Ba2SnPb3O6 [P1, triclinic] by LAK (remark: doubtful: it includes the strain energy of another functional's geometry) => ΔE_mix vs. C2/c BaSn2O3 and C2/c BaPb2O3 -6.653 meV atom⁻¹